Simulation summary

optB88-vdW//r²SCAN+rVV10 predicts that Mo(CO)6 adsorbed on a full inhibitor layer of 3-hexyne (bound by hexyne → C6H9* + ½ H2; 3.4 per nm²) on bare W(110) slab (1.48 nm² cell) (remark: not checked against measurements) has an energy of molecular adsorption, with negative values meaning bound of -0.54 eV.
r²SCAN+rVV10 gives tricarbonyl(1,3-cyclohexadiene)ruthenium adsorbed on a full inhibitor layer of butylphosphonic acid (bound by BuPO3H2 + OH* → PC4H10O3* + H2O; 3.4 per nm²), less one molecule per cell, on amorphous SiO2 film surface with an areal OH density of 4.1/nm² (1.45 nm² cell) (remark: not checked against measurements; one patch of a glass that a learned potential made; the slab has a lower form) an energy of molecular adsorption, with negative values meaning bound of -0.84 eV.
r²SCAN+rVV10 gives bis(cyclopentadienyl)ruthenium adsorbed on a full inhibitor layer of trimethoxy(propyl)silane (bound by Si(nPr)(OMe)3 → SiC5H13O2* + CH3O*; 1.7 per nm²), less one molecule per cell, on bare TiN(100) (1.78 nm² cell) (remark: not checked against measurements) an energy of molecular adsorption, with negative values meaning bound of -0.94 eV.
optB88-vdW//r²SCAN+rVV10 gives RuO4 adsorbed on a full inhibitor layer of 1-hexyne (bound by BuCCH → C6H9* + ½ H2; 6.1 per nm²) on bare Cu(111) slab (1.48 nm² cell) (remark: not checked against measurements; it binds more strongly between the inhibitors; the adsorbed precursor is ionized, so this holds only at about one per cell) an energy of molecular adsorption, with negative values meaning bound of -1.06 eV.
r²SCAN+rVV10 predicts that (cyclopentadienyl)trimethoxohafnium adsorbed on a full inhibitor layer of bis(dimethylamino)dimethylsilane (bound by SiMe2(NMe2)2 → SiC6H17N2* + ½ H2; 1.9 per nm²), less one molecule per cell, on bare Ru(0001) slab (1.57 nm² cell) (remark: not checked against measurements) has an energy of molecular adsorption, with negative values meaning bound of -1.68 eV.
r²SCAN+rVV10 predicts that tetrakis(ethylmethylamido)hafnium adsorbed on a full inhibitor layer of bis(dimethylamino)dimethylsilane (bound by SiMe2(NMe2)2 + H* → SiC4H12N* + C2H7N; 1.7 per nm²) on amorphous HfO2 film surface with an areal OH density of 6.7/nm² (1.19 nm² cell) (remark: not checked against measurements; one patch of a glass that a learned potential made) has an energy of molecular adsorption, with negative values meaning bound of -1.03 eV.
optB88-vdW//r²SCAN+rVV10 gives Mo(CO)6 adsorbed on a full inhibitor layer of CF3COOH (bound by CF3COOH + OH* → C2O2F3* + H2O; 3.6 per nm²), less one molecule per cell, on amorphous Al2O3 with 7.2 OH per nm² (1.11 nm² cell) (remark: not checked against measurements; one patch of a glass that a learned potential made; the slab has a lower form) an energy of molecular adsorption, with negative values meaning bound of -1.17 eV.
optB88-vdW//r²SCAN+rVV10 predicts that MoCl5 adsorbed on a full inhibitor layer of pivalic acid (bound by tBuCOOH → C5H9O* + O* + ½ H2; 2.6 per nm²) on bare Mo(110) slab (1.54 nm² cell) (remark: not checked against measurements; it binds more strongly between the inhibitors; the adsorbed precursor is ionized, so this holds only at about one per cell) has an energy of molecular adsorption, with negative values meaning bound of -1.00 eV.
ωB97M-V//r²SCAN+rVV10 gives tricarbonyl(1,3-cyclohexadiene)ruthenium adsorbed on a full inhibitor layer of acetylacetone (enol) (bound by Hacac + NH2* → C5H7O2* + NH3; 3.4 per nm²) on amorphous Si3N4 with 4.3 NH2 and 4.3 NH per nm² (1.16 nm² cell) (remark: not checked against measurements; one patch of a glass that a learned potential made; the slab has a lower form) an energy of molecular adsorption, with negative values meaning bound of -0.67 eV.